{"formula": "a-SiO2 with a surface OH coverage of 4.1 per nm²", "case": "reaction O-H* + Mo(cht)(CO)3 → O-Mo(CO)3(cht·H)* (Mo(cht)(CO)3 = tricarbonyl(cycloheptatriene)molybdenum) at a full inhibitor layer of trimethoxy(propyl)silane (bound by Si(nPr)(OMe)3 + H* → SiC5H13O2* + CH4O; 2.8 per nm²), less one molecule per cell,, A = 1.45 nm², P = 10 Pa", "xc": "transition-state theory on r2SCAN+rVV10", "remark": "not checked against measurements; an unconfirmed saddle; one patch of a glass that a learned potential made; the product can fall back, so it assumes a further step that takes 1 s; the slab has a lower form; with estimated vibrations", "log10 of the net rate per site in s⁻¹, ignoring competing reactions (150 °C)": -10.4, "log10 of the net rate per site in s⁻¹, ignoring competing reactions (250 °C)": -11.1, "log10 of the net rate per site in s⁻¹, ignoring competing reactions (350 °C)": -11.6}